| crystal | symmetry | case | theory | remark | σ/σ_bulk (same constant τ) |
|---|---|---|---|---|---|
| Al3Sc intermetallic | No. 221 | substrate-free layer, 0.47 nm thick, parallel to the (111) plane, 2 atomic layers, 300 K, current along [1-21] | PBEsol on rescaled r²SCAN geometries | not checked against measurements | 0.636 |